First-principles data

Compound; System; Theory; Remark; Shortest non-bonded adsorbate O to surface Se distance [Å]; Maximum change in O–O bond length upon adsorption [Å]
O3 on a free-standing MoSe2 monolayer; coverage 0.66 per nm², intact; r2SCAN+rVV10; the gap nearly closes, so it's sensitive to the cell and method; 2.93; 0.017